low-density amorphous structure of InGaZnO4 at 4.75 grams per cubic centimetre, O atom (bonded to 1 Ga and 2 Zn; 3.75 Å from the defect) at interstitial H (charge +1; as a hydroxyl; nearest metals Zn at 2.4 Å, In at 2.5 Å, Zn at 2.8 Å, Zn at 2.9 Å and Ga at 3.2 Å)
functional: r²SCAN
remark: such values missed their lab check; a learned potential made the glass; includes a lasting rearrangement of the glass
¹⁷O QCC (C_Q): 4.69 MHz
asymmetry parameter of the nuclear quadrupole interaction: 0.56